Calculations on a hole trapped by its own lattice distortion in monoclinic Al14Mg3O24 (Cm) with r²SCAN yield a stabilisation energy of the self-trapped state of 1.22 eV, a level position above the VBM of 2.59 eV and a lattice distortion energy of 1.37 eV.
With r²SCAN, we obtain for the (010) face of orthorhombic In4PtSr (Cmcm) (terminated by 2 In over In) a WF of 4.08 eV.
With r2SCAN with HSE06 band edges, we obtain for a neodymium substitutional on calcium in tetragonal BCa3N3 (P4/mmm) (1a site (0, 0, 0), most favorable growth conditions for the defect) (remark: further charges may be stable) a formation energy (EF = Eg/2) of -0.39 eV.
Calculations on a manganese substitutional on cadmium in orthorhombic rubidium cadmium trichloride (RbCdCl3) (Pnma) with r2SCAN+rVV10 with HSE06 band edges yield an unpaired-spin count for q = +2 of 3, an unpaired-spin count for q = +1 of 4 and an unpaired-spin count for q = 0 of 5.
Calculations on monoclinic Bi2CoMnO6 (C2/c) with r2SCAN+U yield an E_hull of 22 meV per atom, a density of 8.74 g/cc and a heat of formation with spin-orbit effects included of -1.418 eV atom⁻¹.
With r²SCAN, we obtain for an isolated Si solute atom in CsCl-type ruthenium monoaluminide (remark: it replaces Al; with a chemical potential of -1.42 eV for the replaced atom) a solution energy E_sol (elemental solute reference) of -1.81 eV.
With r²SCAN, we obtain for a niobium substitutional on zirconium adjacent to a strontium substitutional on zirconium in m-zirconium(IV) oxide a minimum computed energy of the pair at 4.56 Å relative to the pair at its shortest separation (total charge -1) of 0.30 eV.
With r²SCAN, we obtain for the (100) face of CsCl-type RhSc (terminated by half a plane of Rh over Sc) a γ_surf of 2.11 J/m².
Calculations on interstitial Si in moganite (SiO2) (C2/c) (in the growth that favours it most) with r2SCAN with HSE06 band edges (remark: further charges may be stable) yield a formation energy (EF = Eg/2) of 5.33 eV.
Calculations on Al on Zn's site in HgZnTe2 (P-4m2) (in the growth that favours it most) with r2SCAN+rVV10 with HSE06 band edges yield a charge-state +1 formation energy (EF at the VB maximum) of -0.36 eV and a charge-state 0 formation energy (EF at the VB maximum) of 0.60 eV.
Calculations on a fluorine substitutional on oxygen adjacent to a lanthanum substitutional on hafnium in ferroelectric orthorhombic hafnium(IV) oxide with HSE06 (remark: the host may rearrange around F_O–La_Hf(+2)) yield a net magnetic moment of the defect with charge +2 of 2 μB.
With HSE06, we obtain for As on S's site in Ba2P2S6 (P21/c) (site 4e at 0.31 0.53 0.25) a trap level Et − Ev (+3/+2) of 0.26 eV, a trap depth Ec − Et (+3/+2) of 4.04 eV, a trap level Et − Ev (+2/+1) of 0.35 eV, a trap depth Ec − Et (+2/+1) of 3.94 eV, a trap level Et − Ev (+1/0) of 1.14 eV and a trap depth Ec − Et (+1/0) of 3.15 eV.
With r²SCAN, we obtain for the (10-10) face of rhombohedral potassium hexafluoroarsenate(V) (KAsF6) (R-3m) (terminated by F (out of 3 F) over 2 F (out of 3 F) and KAs) a surface relaxation Δz of the outer F atoms (relative to the slab center, outward positive) of 0.01 Å.
Calculations on a neutral O vacancy in TaVO5 (Pnma) (site 4a at 0 0 0, O-rich) with r²SCAN yield a formation energy of 4.53 eV.
Calculations on Ti on V's site in V2O3(SeO4)2 (C2/c) with r2SCAN with HSE06 band edges (remark: further charges may be stable) yield an unpaired-spin count for q = +3 of 0.00, an unpaired-spin count for q = +2 of 1, an unpaired-spin count for q = +1 of 0.00 and an unpaired-spin count for q = -1 of 0.00.
With r2SCAN with HSE06 band edges, we obtain for a vanadium substitutional on tantalum in monoclinic O9Ta2Te2 (P2_1/c) (at (0.37, 0.0, 0.6), Wyckoff 4e, for the growth condition that minimizes the defect's E_f) (remark: further charges may be stable) a charge-state -3 formation energy (EF at the VB maximum) of 11.41 eV and a charge-state -4 formation energy (EF at the VB maximum) of 15.66 eV.
With r2SCAN+U, we obtain for orthorhombic La3O6V (Cmc2_1) an E_hull of 64 meV per atom and a density of 5.85 g/cc.
Calculations on a chlorine substitutional on fluorine in α-PbO2-type magnesium difluoride with r2SCAN with HSE06 band edges yield a zero-phonon line energy E_ZPL for capture of an electron by the defect with charge +1 of 7.61 eV, a relaxation energy for electron capture in charge state +1 of 1.90 eV, a mean phonon energy ħω for electron capture at q = +1 of 56 meV, a lower limit of the Huang-Rhys parameter for electron capture at q = +1 of 34.2, a classical energy barrier to non-radiative electron capture by the defect in charge state +1 of 4.27 eV and an emission peak energy for radiative electron capture in charge state +1 of 5.70 eV.
With HSE06, we obtain for the (001) face of orthorhombic BiCuSe2 (Pnma) (terminated by Se over Cu, from the bulk band edges) a conduction band minimum below the vacuum level of 4.60 eV.
Calculations on a random substitutional alloy of Ti2InN0.25C0.75 (P6_3/mmc) with r²SCAN yield a mean atomic volume of 14.8 Å³ per atom.
With r²SCAN, we obtain for a neutral Tl vacancy in TlPO4 (Cmcm) (Tl-rich) a defect formation energy without geometry optimisation of 7.96 eV and a change in net magnetisation of 2.8 μB.
With DD-RSH-CAM, we obtain for Si on B's site in NaBH4 (P42/nmc) (remark: further charges may be stable) a trap level Et − Ev (+1/-1) of 6.72 eV and a trap depth Ec − Et (+1/-1) of 3.22 eV.
Calculations on molybdenum on the magnesium site in orthorhombic Mg3MoN4 (Pmn2_1) (Wyck. 4b, frac. coords. 0.25 0.33 0.5) with r2SCAN with HSE06 band edges yield an unpaired-spin count for q = +4 of 0.00, an unpaired-spin count for q = +3 of 1, an unpaired-spin count for q = +2 of 2, an unpaired-spin count for q = +1 of 1 and an unpaired-spin count for q = 0 of 0.00.
With r²SCAN, we obtain for the (010) face of triclinic CuO8V3 (P-1) (terminated by VO over O) a γ_surf of 0.24 J/m².